DFT results

Formula, Case, Theory, Remark, Result
OH-functionalized 4H-SiC(0001) with one group on each top-layer Si atom, "reaction O-H* + Hf(MeCp)2Me(OMe) → O-Hf(MeCp)2(OMe)* + CH4 (Hf(MeCp)2Me(OMe) = methoxo(methyl)bis(methylcyclopentadienyl)hafnium), cell footprint 0.98 nm²", rev-vdW-DF2//r²SCAN+rVV10, not checked against measurements; on the hexagonally stacked one of this polytype's two terraces, "ΔE, separated reactants → adsorbed products -1.03 eV; overall reaction energy, separated reactants to separated products -0.85 eV; reaction energy including product desorption, relative to the separated reactants, with the surface annealed -1.38 eV; ΔE_des (gaseous product) 0.18 eV"
(001)-oriented monoclinic HfO₂ with an aminated surface of 3.8 NH₂ bridges and 3.8 OH bridges per nm², "reaction O-H* + HfCl4 → O-HfCl3* + HCl, cell footprint 1.06 nm²", optB88-vdW//r²SCAN+rVV10, not checked against measurements; the slab has a lower form, "ΔE, separated reactants → adsorbed products -2.07 eV; overall reaction energy, separated reactants to separated products -1.52 eV; ΔE_des (gaseous product) 0.56 eV"
Si(100)(2×1) saturated with one NH₂/H pair per dimer (all NH₂ on one side of the row), "reaction Si-H* + Ru(EtCp)2 → Si-Ru(EtCp)* + EtCpH (Ru(EtCp)2 = bis(ethylcyclopentadienyl)ruthenium) at a full inhibitor layer of butanethiol (bound by BuSH + NH2* → C4H9S* + NH3; 3.4 per nm²), less one molecule per cell,, cell footprint 1.18 nm²", r²SCAN+rVV10, not checked against measurements, "ΔE, separated reactants → adsorbed products 0.25 eV"
clean TiN(100), "reaction [C7H6O]* + Ru(tmm)(CO)3 → [C7H6O]Ru(tmm)(CO)2* + CO (Ru(tmm)(CO)3 = tricarbonyl(trimethylenemethane)ruthenium) at a full inhibitor layer of benzaldehyde (bound by benzaldehyde → benzaldehyde*; 2.2 per nm²), less one molecule per cell,, cell footprint 1.78 nm²", r²SCAN+rVV10, not checked against measurements, "ΔE, separated reactants → adsorbed products 0.22 eV"
α-cristobalite SiO2(101) with 4.9 OCH3 per nm², "reaction HfCl4 → HfCl3* + Cl* (opening one of the surface's Si-O bonds), 1.63 nm² cell", ωB97M-V//r²SCAN+rVV10, not checked against measurements, "ΔE, separated reactants → adsorbed products 0.21 eV"
"amorphous Si₂N₂O slab bearing NH₂ (1.7 nm⁻²), OH (3.4 nm⁻²) and NH (3.4 nm⁻²)", "reaction O-H* + Ru(PhEt)(Et-chd) → O-Ru(Et-chd)(PhEt·H)* (Ru(PhEt)(Et-chd) = (1-ethyl-1,4-cyclohexadiene)(ethylbenzene)ruthenium), cell footprint 1.18 nm²", HSE06-D3(BJ)//r²SCAN+rVV10, not checked against measurements; its edge-sharing tetrahedra may be unusually reactive; one patch of a glass that a learned potential made; the slab has a lower form, "annealed-surface reaction energy, separated reactants to adsorbed products 0.12 eV"
pristine Mo(110), "reaction [O]* + Mo(cht)(CO)3 → [O]Mo(cht)(CO)2* + CO (Mo(cht)(CO)3 = tricarbonyl(cycloheptatriene)molybdenum) at a full inhibitor layer of acetic acid (bound by AcOH → C2H3O* + O* + ½ H2; 3.9 per nm²), cell footprint 1.54 nm²", rev-vdW-DF2//r²SCAN+rVV10, not checked against measurements, "overall reaction energy, separated reactants to separated products 1.14 eV"
pristine W(110), "reaction [C6H6N]* + ZrCl4 → Cl* + [C6H6N]ZrCl3* at a full inhibitor layer of aniline (bound by aniline → C6H6N* + ½ H2; 2.7 per nm²), cell footprint 1.48 nm²", r²SCAN+rVV10, not checked against measurements, "ΔE, separated reactants → adsorbed products -1.37 eV"